Calculated properties

According to r2SCAN, Ir5Ga4Sn2 (P4/mmm) has a ρ of 13.24 g cm⁻³, an E_compound − E_competing phases of 96 meV per atom, a cohesive energy of 5.16 eV per atom and a density of states at the Fermi energy of 0.20 per eV per atom. At the r2SCAN level, Au2HfRh (Pmmn, orthorhombic) shows a ρ of 16.64 g cm⁻³, an E_compound − E_competing phases of 10 meV per atom, a cohesive energy of 5.29 eV per atom and a density of states at the Fermi energy of 0.46 per eV per atom. At the r2SCAN level, Al2Ca3Si6 (P-3m1, trigonal) shows a ρ of 2.44 g cm⁻³, an E_compound − E_competing phases of 32 meV per atom, a cohesive energy of 4.13 eV per atom and a density of states at the Fermi energy of 0.15 per eV per atom. According to PBEsol, RhPd2AuBe2 (P4/mmm) has a ρ of 11.88 g cm⁻³ and a density of states at the Fermi energy of 0.46 per eV per atom. According to PBE, Ba2Cu13Sr2 (R-3m, rhombohedral) has a ρ of 5.55 g cm⁻³, an E_compound − E_competing phases of 53 meV per atom, a cohesive energy of 3.12 eV per atom and a density of states at the Fermi energy of 0.45 per eV per atom. At the PBEsol level, IrLaSi3 (I4mm, tetragonal) shows a ρ of 7.76 g cm⁻³ and a density of states at the Fermi energy of 0.32 per eV per atom. According to r2SCAN, AuCsH2 (P4/mmm, tetragonal) has a ρ of 5.88 g cm⁻³, an E_compound − E_competing phases of 5 meV per atom and a cohesive energy of 2.50 eV per atom. At the r2SCAN level, AlH6KNa2 (R3, rhombohedral) shows a ρ of 1.61 g cm⁻³, an E_compound − E_competing phases of 19 meV per atom and a cohesive energy of 2.35 eV per atom. According to r2SCAN, AgF4Mg (P2/m, monoclinic) has a ρ of 4.39 g cm⁻³, an E_compound − E_competing phases of 93 meV per atom and a cohesive energy of 3.84 eV per atom. At the optB86b-vdW level, F2O6PbS2 (P-3, trigonal) shows a ρ of 4.08 g cm⁻³ and an E_compound − E_competing phases of 3 meV per atom. According to r²SCAN+rVV10, O6P2Sn (C2, monoclinic) has a ρ of 3.74 g cm⁻³, an E_compound − E_competing phases of 21 meV per atom and a cohesive energy of 5.23 eV per atom. Experiment gives O6P2Sn (amorphous) a density of 3.38 g/cm³ (296 K). According to r2SCAN, AsCuMg (F-43m, cubic) has a ρ of 5.35 g cm⁻³, a cohesive energy of 3.22 eV per atom and a density of states at the Fermi energy of 0.015 per eV per atom. According to r2SCAN, B2LaRh3 (P6/mmm, hexagonal) has a ρ of 9.52 g cm⁻³, an E_compound − E_competing phases of 21 meV per atom, a cohesive energy of 6.14 eV per atom and a density of states at the Fermi energy of 0.48 per eV per atom. At the r²SCAN+rVV10 level, NPoSr3 (Pm-3m, cubic) shows a ρ of 5.63 g cm⁻³, an E_compound − E_competing phases of 93 meV per atom, a cohesive energy of 3.66 eV per atom and a density of states at the Fermi energy of 0.38 per eV per atom. According to r2SCAN, Sc2In2Zr3N4 (R-3m) has a ρ of 6.59 g cm⁻³, an E_compound − E_competing phases of 85 meV per atom, a cohesive energy of 6.02 eV per atom and a density of states at the Fermi energy of 0.39 per eV per atom. According to optB86b-vdW, NbReSe4 (Pmn21, orthorhombic) has a ρ of 7.68 g cm⁻³, an E_compound − E_competing phases of 63 meV per atom and a density of states at the Fermi energy of 0.28 per eV per atom.